Simulation summary

We ran MACE-MPA-0 (machine-learned potential) on the copper mercury aluminum sulfide Cu2HgAl2S5 [Cc] and found that its volume is 21 Å³/atom.
We ran r2SCAN on the platinum oxide Pt3O4 [Pm-3n] (-1.5% uniaxial strain along [001]) and found that its volume is 13 Å³/atom.
We ran PBEsol on ordered Hf0.75Zr0.25S2 [Pmmm] and found that its volume is 19 Å³/atom.
We ran LDA on the barium platinum iridium antimonide Ba2PtIrSb2 [P-6m2] and found that its volume is 28 Å³/atom.